Calculated properties

Task: estimate the r2SCAN result for an isolated sheet of GaAlSe3.
Answer: VBM depth below vacuum 6.43 eV